With DFT (r2SCAN), we obtain for RbAgHfTe3 (P21/m) a formation energy of -0.93 eV/atom.